Simulation summary

* Cs2F6TlV (space group R-3m): r2SCAN+U and HSE06 ε∞ 2.56, lattice contribution to the static dielectric constant 8.57, real part of the refractive index 1.60, linear birefringence 0.002, normal-incidence reflectivity from ε∞ 0.053, electronic polarisability 16.1 Å³ per formula unit
* barium indium oxide (Ba2In2O5) (space group C2/c): DFT-HSE06 ε∞ 4.03, real part of the refractive index 2.01, linear birefringence 0.075, normal-incidence reflectivity from ε∞ 0.112, electronic polarisability 17.9 Å³ per formula unit
* CaCuO2 (space group Cmcm): r2SCAN and HSE06 ε∞ 4.23, lattice contribution to the static dielectric constant 8.21, real part of the refractive index 2.06, linear birefringence 0.440, normal-incidence reflectivity from ε∞ 0.120, electronic polarisability 6.17 Å³ per formula unit
* MoSTe (space group R3m): r2SCAN and r2SCAN+rVV10 ε∞ 14.7, lattice contribution to the static dielectric constant 0.97, real part of the refractive index 3.84, linear birefringence 1.492, normal-incidence reflectivity from ε∞ 0.344, electronic polarisability 12.5 Å³ per formula unit